Within r²SCAN+rVV10, the (010) surface of Sc2AlNbO7 in Cm (8.9 Å film) is found to have an electron affinity of 2.48 eV.
Within HISS, the (010) surface of CsPbAs in R3m (10.9 Å film) is found to have an electron affinity of 2.32 eV.
Within HSE, the CsTmS2(11-20) surface in R-3m (4.0 Å thick film) is found to have an electron affinity of 2.15 eV.
Within GGA-PBEsol, the KScSeTe(11-20) surface in R3m (4.1 Å thick film) is found to have an electron affinity of 3.05 eV.
Within HSE03, the ordered Sc2S0.5Te2.5(010) surface in C2/m (7.8 Å thick film) is found to have an electron affinity of 4.36 eV.
The (110) surface of Ba2CdP2 in Cmc21 (12.9 Å film) was studied in LDA, where its electron affinity equals 2.13 eV.
Within GGA-PBEsol, the ordered Na0.8Li0.2I(001) surface in Immm (11.2 Å thick film) is found to have an electron affinity of 2.41 eV.
An ultrathin sheet of ZrGeSeTe3 in Cmc21 (1L) was studied in rVV10, where its electron affinity equals 4.12 eV.
The (001) surface of ZrSi2O6 in C2/c (5.1 Å film) was studied in r²SCAN+rVV10, where its electron affinity equals 3.50 eV.
the Cs3ClBr2(10-10) surface in P-3m1 (8.7 Å thick film) was studied in PBEsol+D3(BJ), where its electron affinity equals 1.07 eV.
The (11-20) surface of K5AuP2 in R-3m (8.3 Å film) was studied in r²SCAN, where its electron affinity equals 2.34 eV.
Within GGA-PBEsol, the NaAcPo2(11-20) surface in R-3m (9.6 Å thick film) is found to have an electron affinity of 3.04 eV.
The (11-20) surface of InAlAsSb in P3m1 (8.6 Å film) was studied in r²SCAN, where its electron affinity equals 3.79 eV.
Within HSE, the IrAsTe(010) surface in Pca21 (18.5 Å thick film) is found to have an electron affinity of 4.19 eV.
Within rev-vdW-DF2, an ultrathin sheet of MoSeTe in P63mc (2-layer stack) (remark: doubtful) is found to have an electron affinity of 4.96 eV.
Within HSE, the CaH2PbO2Br2(010) surface in Cm (5.8 Å thick film) is found to have an electron affinity of 2.97 eV.
Within HSE12s, a sheet of W2MoS4Te2 in Cm (1 layer) (remark: doubtful) is found to have an electron affinity of 3.15 eV.
the Ba2SrCl6(110) surface in Immm (8.2 Å thick film) was studied in optB86b-vdW, where its electron affinity equals 2.13 eV.
Within r²SCAN, the Pb2AuI7(100) surface in P-1 (4.3 Å thick film) is found to have an electron affinity of 5.22 eV.
Within HSE, the ordered Cd0.6Zn0.4Te(010) surface in Cm (6.7 Å thick film) is found to have an electron affinity of 3.37 eV.
Within r²SCAN+D3(BJ), the (100) surface of BaZnTiSe4 in P4/nbm (4.1 Å film) is found to have an electron affinity of 3.55 eV.
Within GGA-PBEsol, the (100) surface of K2CdCl4 in C2/m (11.5 Å film) is found to have an electron affinity of 2.41 eV.
A (100) film of Rb2MgHF3 (about 10 Å thick ({100} on the underlying tetragonal axes), with Cs for the outermost Rb) was studied in GGA-PBEsol, where its electron affinity equals 0.75 eV.
The (100) surface of LiBaBi in P4/nmm (14.9 Å film) was studied in TASK, where its electron affinity equals 0.78 eV.
An ultrathin sheet of ordered Hf0.5Ti0.5SSe in C2/m (4-layer stack) was studied in HSE06+D3, where its electron affinity equals 5.32 eV.
the LaPdP(11-20) surface in P63/mmc (4.2 Å thick film) was studied in HISS, where its electron affinity equals 2.61 eV.
The (010) face of SrS2 (strontium disulfide) in C2/c (4.5 Å thick film) was studied in HSE, where its electron affinity equals 2.86 eV.
the Ra2GeO4(001) surface in I4/mmm (6.7 Å thick film) was studied in GGA-PBEsol, where its electron affinity equals 1.09 eV.
Within r²SCAN+rVV10, the (11-20) surface of NaFeO6I in P312 (7.5 Å film) is found to have an electron affinity of 6.55 eV.
Within N12-SX, the Ti3Pt2NiGe3(11-20) surface in P3m1 (4.1 Å thick film) is found to have an electron affinity of 3.51 eV.
Within HSEsol, the Sr2PtNiO6(11-20) surface in R-3 (5.6 Å thick film) is found to have an electron affinity of 4.91 eV.
The (11-20) surface of RbLaSe2 in R-3m (4.4 Å film) was studied in r²SCAN+D3(BJ), where its electron affinity equals 1.81 eV.